silver mercury oxide (AgHgO2) in No. 2, neutral O vacancy, μ_O at the O-rich limit
functional: r2SCAN meta-GGA
formation energy E_f: 1.08 eV

BaMg4Ge2 in P42/mnm
functional: DFT (PBEsol)
density: 3.80 g/cm^3
energy above the lowest-energy combination of other phases: 31 meV per atom
total DOS at the Fermi energy: 0.37 per eV per atom

Ni2SiO4 (nickel orthosilicate) in No. 227
functional: r2SCAN+U
net magnetization: 0.00 Bohr magnetons per atom

Gd4Sb3 in I-43d, (100) surface
functional: r2SCAN meta-GGA
r²SCAN adsorption energy E_ads of molecularly adsorbed H2: -0.20 eV

cesium barium iron arsenide (CsBaFe4As4) in No. 65, (0 1 0)-oriented surface
functional: r2SCAN meta-GGA
remark: on (010), with the saddle 0.30 eV below the gas
DFT-r2SCAN reaction barrier for H2O dissociation starting from the free molecule and clean surface: 0.00 eV

2H-copper scandium oxide in No. 194, (10-10)-oriented surface
functional: HSE06, as a correction to r2SCAN
E_vac − EC (HSE06): 2.06 eV
HSE06 ionisation potential (IP) for the lowest-energy facet: 5.72 eV

Na6PdSn2 intermetallic in No. 166, (0001)-oriented surface
functional: DFT-LDA
specific surface energy: 0.29 J/m2

Y2IrGa8 intermetallic in No. 123
functional: r2SCAN meta-GGA
bulk modulus K: 88 GPa

wurtzite-derived Zn3WN4
functional: r2SCAN+rVV10
energy separation to the next conduction band at the CBM: 0.30 eV
minimum splitting between the top two valence bands near the VBM: 0.43 eV
mh* along the lightest direction: 1.27 m0
effective hole mass mh* along the direction of largest mass: 1.74 m0
absolute VBM offset between spin channels: 0.00 eV
vertical energy spacing from the valence band edge to the next band below: 0.52 eV

rubidium gallium oxide (RbGaO2) in No. 61, Mg incorporated on the Ga sublattice
functional: r2SCAN, against HSE06's band edges
acceptor transition level relative to the valence band maximum: 1.70 eV
deepest defect level measured from the nearest band edge: 1.70 eV
peak emission energy Eem of the defect: 2.15 eV
classical barrier for nonradiative carrier capture: 1.12 eV

tantalum palladium selenide (Ta2Pd3Se8) in No. 55
functional: r2SCAN meta-GGA
bulk modulus K: 25 GPa

hafnium zinc nitride (Hf4ZnN2) in No. 194
functional: r2SCAN meta-GGA
remark: with most of the surface rearranged
Wulff-averaged surface energy: 1.94 J/m2
percentage area of the main crystallographic form in the equilibrium habit: 28 %
ECS flatness: 1
equilibrium crystal shape (ECS) elongation: 1.08
ECS sphericity: 0.94
formation energy of a 5 nm nanoparticle: -0.939 eV/atom